## amorphous InGaZnO4 of low density (4.75 g/cm³), Ga atom (bonded to 4 O; 2.47 Å from the defect) at interstitial H (charge +1; as a hydroxyl; nearest metals Ga at 2.5 Å, Ga at 2.7 Å, In at 2.8 Å, Ga at 3.3 Å and Ga at 3.9 Å)
r2SCAN meta-GGA results
remark: such values missed their lab check; a learned potential made the glass; includes a lasting rearrangement of the glass
quadrupole coupling C_Q of ⁷¹Ga: 19.6 MHz
field-gradient asymmetry η: 0.75